Computed values

gaseous PMe2, name: dimethylphosphorus / ωB97M-V//ωB97X-D3(BJ) / P 3p share of the orbital emptied by vertical ionization: 89 % / H 1s share of the orbital emptied by vertical ionization: 10 % / root-mean-square radius of the orbital emptied by vertical ionization: 1.6 Å
gaseous PMe2(NHtBu), name: (tert-butylamino)dimethylphosphine / ωB97M-V//ωB97X-D3(BJ) / P 3p share of the orbital emptied by vertical ionization: 62 % / P 3s share of the orbital emptied by vertical ionization: 14 % / H 1s share of the orbital emptied by vertical ionization: 11 % / C 2p share of the orbital emptied by vertical ionization: 9 % / root-mean-square radius of the orbital emptied by vertical ionization: 1.7 Å
gaseous GeF4(PH3), name: tetrafluoro(phosphine)germanium / ωB97M-V//ωB97X-D3(BJ) / P 3p share of the orbital emptied by vertical ionization: 54 % / F 2p share of the orbital emptied by vertical ionization: 26 % / P 3s share of the orbital emptied by vertical ionization: 9 % / H 1s share of the orbital emptied by vertical ionization: 6 % / root-mean-square radius of the orbital emptied by vertical ionization: 1.7 Å
gaseous PMe2(NHMe), name: dimethyl(methylamino)phosphine / ωB97M-V//ωB97X-D3(BJ) / P 3p share of the orbital emptied by vertical ionization: 64 % / P 3s share of the orbital emptied by vertical ionization: 14 % / C 2p share of the orbital emptied by vertical ionization: 10 % / H 1s share of the orbital emptied by vertical ionization: 8 % / root-mean-square radius of the orbital emptied by vertical ionization: 1.6 Å
gaseous PMe2(OtBu), name: (tert-butoxy)dimethylphosphine / ωB97M-V//ωB97X-D3(BJ) / P 3p share of the orbital emptied by vertical ionization: 52 % / O 2p share of the orbital emptied by vertical ionization: 14 % / P 3s share of the orbital emptied by vertical ionization: 13 % / C 2p share of the orbital emptied by vertical ionization: 10 % / H 1s share of the orbital emptied by vertical ionization: 7 % / root-mean-square radius of the orbital emptied by vertical ionization: 1.7 Å
gaseous PH(iPr), name: hydrido(isopropyl)phosphorus / ωB97M-V//ωB97X-D3(BJ) / P 3p share of the orbital emptied by vertical ionization: 93 % / root-mean-square radius of the orbital emptied by vertical ionization: 1.6 Å
gaseous PH2(SiMe3), name: (trimethylsilyl)phosphine / ωB97M-V//ωB97X-D3(BJ) / P 3p share of the orbital emptied by vertical ionization: 71 % / C 2p share of the orbital emptied by vertical ionization: 9 % / Si 3p share of the orbital emptied by vertical ionization: 8 % / P 3s share of the orbital emptied by vertical ionization: 7 % / root-mean-square radius of the orbital emptied by vertical ionization: 1.8 Å
gaseous TaF5(PH3), name: pentafluoro(phosphine)tantalum / ωB97M-V//ωB97X-D3(BJ) / P 3p share of the orbital emptied by vertical ionization: 54 % / F 2p share of the orbital emptied by vertical ionization: 24 % / P 3s share of the orbital emptied by vertical ionization: 8 % / H 1s share of the orbital emptied by vertical ionization: 7 % / root-mean-square radius of the orbital emptied by vertical ionization: 1.9 Å
gaseous AlH3(PMe3), name: trihydrido(trimethylphosphine)aluminium / ωB97M-V//ωB97X-D3(BJ) / P 3p share of the orbital emptied by vertical ionization: 41 % / H 1s share of the orbital emptied by vertical ionization: 25 % / Al 3p share of the orbital emptied by vertical ionization: 12 % / C 2p share of the orbital emptied by vertical ionization: 10 % / P 3s share of the orbital emptied by vertical ionization: 6 % / root-mean-square radius of the orbital emptied by vertical ionization: 2.1 Å
gaseous HfCl4(PMe3), name: tetrachloro(trimethylphosphine)hafnium / ωB97M-V//ωB97X-D3(BJ) / P 3p share of the orbital emptied by vertical ionization: 40 % / Cl 3p share of the orbital emptied by vertical ionization: 32 % / C 2p share of the orbital emptied by vertical ionization: 8 % / P 3s share of the orbital emptied by vertical ionization: 6 % / H 1s share of the orbital emptied by vertical ionization: 6 % / Hf 5d share of the orbital emptied by vertical ionization: 4 %
gaseous PH2(OH), name: hydroxyphosphine / ωB97M-V//ωB97X-D3(BJ) / P 3p share of the orbital emptied by vertical ionization: 60 % / P 3s share of the orbital emptied by vertical ionization: 15 % / O 2p share of the orbital emptied by vertical ionization: 15 % / H 1s share of the orbital emptied by vertical ionization: 7 % / root-mean-square radius of the orbital emptied by vertical ionization: 1.5 Å
gaseous PO, name: phosphorus monoxide / ωB97M-V//ωB97X-D3(BJ) / P 3p share of the orbital emptied by vertical ionization: 74 % / O 2p share of the orbital emptied by vertical ionization: 23 % / root-mean-square radius of the orbital emptied by vertical ionization: 1.5 Å